Calculated properties

[HISS] cubic LiCo₂Si (Fm-3m), with the lattice vectors of LiRh₂Si (remark: doubtful): lowest optical phonon at the zone centre (negative if imaginary) = 191.8 cm⁻¹